Simulation summary

monoclinic Bi<sub>2</sub>Sb<sub>2</sub>AsP<sub>3</sub> [No. 8] | vdW-DF2 (remark: doubtful: it includes the strain energy of another functional's geometry) | energy of mixing from BiSbAs2 and BiSbP2 in the Pm structure: -0.859 meV/atom
Bi2Sb2As3P [Cm] | MS-PBEl (remark: doubtful: it includes the strain energy of another functional's geometry) | energy of mixing from BiSbAs2 and BiSbP2 in the Pm structure: 3.887 meV/atom